DFT results

With r2SCAN+D3(BJ), we obtain for ZrSnS2Se2 [P-3m1] a hole mass (harmonic mean over directions) of 0.363 m_e.

With DFT (r2SCAN), we obtain for Zr$_{3}$Ni$_{4}$Ge$_{4}$ [Immm] a lattice constant a of 3.917 Å, a lattice constant b of 6.501 Å, a lattice constant c of 12.93 Å, a density of 8.057 g/cm³, a mean distance to the nearest neighbour of 2.501 Å and a shortest distance from Ge to its first shell of neighbours of 2.385 Å.

With hybrid DFT (HSE06), we obtain for HfZrTa6Ge4 [Amm2] a theoretical band gap of 0.00 eV.

With DFT (r2SCAN), we obtain for Zr$_{7}$W$_{6}$O$_{30}$ [P3] a lowest optical phonon at the zone centre (negative if imaginary) of 47.19 cm⁻¹.

Calculations on W2Ru5Ni [Amm2] with DFT (r2SCAN) yield a volume of 13.7 Å³ per atom.

Calculations on Co$_{2}$Pt$_{2}$Ni$_{3}$ [R$\bar{3}$m] with DFT (PBEsol) (remark: without LO-TO splitting) yield a top optical phonon of 280 cm⁻¹.

Calculations on BaFePtO$_{6}$ [P$\bar{3}$1c] (no spin) with DFT (PBEsol) yield a theoretical band gap of 0.00 eV.

Calculations on V2MoSe6 [P-1] (P-1 order) with rVV10 yield an energy of formation of -0.56 eV per atom.

With hybrid DFT (HSE06), we obtain for LiICl$_{2}$ [P6$_{3}$/mmc] a volume of 27.5 Å³ per atom.

Calculations on PdZrF6 [R-3] (at 1.5 GPa) with r2SCAN+rVV10 yield a density of states within about 0.2 eV of the Fermi level of 1.090 states/eV per atom.

Calculations on Cr$_{4}$Zn$_{2}$CAs [P$\bar{3}$m1] with DFT (PBEsol) yield a lattice constant a of 2.779 Å, a lattice constant c of 14.22 Å, a density of 7.431 g/cm³ and a mean distance to the nearest neighbour of 2.295 Å.

Calculations on Ca$_{4}$Se$_{3}$ [R$\bar{3}$m] with DFT (r2SCAN) yield a density of states within about 0.2 eV of the Fermi level of 0.142 states/eV per atom, a shear modulus (Hill average) of 24.76 GPa, a Young's modulus (Hill average) of 61.66 GPa, an elastic constant C11 of 76.20 GPa, an elastic constant C12 of 23.57 GPa and an elastic constant C13 of 21.14 GPa.

With HSE12, we obtain for t-HfO$_{2}$ (+0.8% uniaxial strain along [110]) a theoretical smallest direct gap of 6.900 eV. In experiments on unstrained HfO2 (phase not stated), the smallest direct gap is 5.9 eV.

With DFT (PBEsol), we obtain for TiV$_{3}$Mn$_{8}$ [P$\bar{4}$m2] a volume of 11.6 Å³ per atom.

With DFT-LDA, we obtain for Mg$_{4}$Zn$_{4}$Se$_{7}$Te [P3m1] a hole mass (harmonic mean over directions) of 0.407 m_e.

Calculations on RbCrSe$_{2}$ [R$\bar{3}$m] (on the lattice of CsCrSe2) with DFT (r2SCAN) yield a theoretical band gap of 1.09 eV.